Simulation summary

With PBEsol, we obtain for the (001) surface of MnS2 [Pa-3] (5.4 Å film) (remark: doubtful) an electronic DOS in a window of about ±0.2 eV centered on the Fermi energy of 0.248 states/eV per atom and a DOS spin polarization near EF of -78.06 %.

With PBE, we obtain for a slab model of the (111) surface of diiridium phosphide (about 10 Å thick, with Rh for the outermost Ir) an electronic DOS in a window of about ±0.2 eV centered on the Fermi energy of 0.358 states/eV per atom.

With r²SCAN+SOC, we obtain for platinum ditelluride [P-3m1] an electronic DOS in a window of about ±0.2 eV centered on the Fermi energy of 0.399 states/eV per atom.

Calculations on the Hf1 Pt1 Si2(100) surface [Pmn21] (4.1 Å film) with PBE yield an electronic DOS in a window of about ±0.2 eV centered on the Fermi energy of 0.426 states/eV per atom.

With LDA, we obtain for a freestanding sheet of arsenolamprite (arsenic) (3 layers) an electronic DOS in a window of about ±0.2 eV centered on the Fermi energy of 0.066 states/eV per atom.

Calculations on the (11-20) surface of Ag3Al4 [R3m] (7.3 Å film) with PBEsol yield an electronic DOS in a window of about ±0.2 eV centered on the Fermi energy of 0.375 states/eV per atom.

Calculations on Al1 Mo3 [Immm] with revPBE yield an electronic DOS in a window of about ±0.2 eV centered on the Fermi energy of 0.767 states/eV per atom and an avg. Fermi velocity vF of 3.700 10⁵ m/s.

With LDA, we obtain for the N2 Ru1 W1(11-20) surface [P3m1] (5.6 Å film) an electronic DOS in a window of about ±0.2 eV centered on the Fermi energy of 0.666 states/eV per atom.

Calculations on the Au1 In1 Sn1(110) surface [I4mm] (9.3 Å film) with PBE yield an electronic DOS in a window of about ±0.2 eV centered on the Fermi energy of 0.509 states/eV per atom.

Calculations on a slab model of the (11-20) surface of niobium diboride (about 9 Å thick) with optB86b-vdW yield an electronic DOS in a window of about ±0.2 eV centered on the Fermi energy of 0.315 states/eV per atom.

Calculations on B2 Co1 Fe1 [Pmn21] with r²SCAN yield an electronic DOS in a window of about ±0.2 eV centered on the Fermi energy of 0.428 states/eV per atom, a DOS spin polarization near EF of -57.64 % and a max. atomic spin moment ms of 1.665 μB.

With PBEsol, we obtain for the Ag1 Au1(11-20) surface [R-3m] (5.7 Å film) an electronic DOS in a window of about ±0.2 eV centered on the Fermi energy of 0.280 states/eV per atom.

Calculations on the Al1 Co2 Si2(11-20) surface [P-3m1] (3.9 Å film) with PBEsol yield an electronic DOS in a window of about ±0.2 eV centered on the Fermi energy of 0.657 states/eV per atom.

Calculations on Cd1 Sn1 Te2 [R-3m] with optB86b-vdW yield an electronic DOS in a window of about ±0.2 eV centered on the Fermi energy of 0.265 states/eV per atom and an avg. Fermi velocity vF of 5.723 10⁵ m/s.

With revPBE, we obtain for the gold(001) surface [Fm-3m] (16.3 Å film) an electronic DOS in a window of about ±0.2 eV centered on the Fermi energy of 0.263 states/eV per atom.

Calculations on Ge1 Si1 W1 [Cmmm] with PBE yield an electronic DOS in a window of about ±0.2 eV centered on the Fermi energy of 0.196 states/eV per atom.